CaAlAsO (P63mc); DFT-r2SCAN; in-plane (ab) hole effective mass: 0.47 m0; hole effective mass along the c axis: 4.9 m0
Sc8CuGa2 (C2/m); DFT-r2SCAN; E_form: -0.28 eV atom⁻¹
lanthanum zinc pentaborate (P21/c); DFT-r2SCAN; conduction-band effective mass along b: 22 m0
PdAg2Au3 (Fddd); DFT-r2SCAN; density of states at the Fermi energy including spin-orbit interaction: 0.27 per eV per atom
Ti3CoPd2 (P4/mmm); DFT-r2SCAN; 3d-projected electron count per Ti site in the occupied bands: 2.9; E_F-referenced center of mass of the occupied Ti 3d partial DOS: -2.13 eV; 3d-projected electron count per Co site in the occupied bands: 7.8; E_F-referenced center of mass of the occupied Co 3d partial DOS: -2.83 eV; 4d-projected electron count per Pd site in the occupied bands: 9.2; E_F-referenced center of mass of the occupied Pd 4d partial DOS: -3.96 eV
Ca3NpHf2N6 (C2/m); DFT-r2SCAN; unsigned on-site spin magnetic moment (Np, w/ SOC): 2.34 Bohr magnetons
La5ZnAl4 (P4/mmm); DFT-r2SCAN; absorptive part of the interband relative permittivity at 3 eV: 10; absorptive part of the interband relative permittivity at 5 eV: 4.5
MgZr5In3 (P63/mcm); DFT-r2SCAN (remark: metallic, and in good metals electrons carry most of the heat); bulk/shear modulus ratio: 1.79; longitudinal sound velocity v_L: 4.96 km/s; shear wave velocity: 2.81 km/s; Debye-averaged speed of sound: 3.13 km/s; θ_D: 331 K; theoretical minimum κ_L: 0.75 W/m-K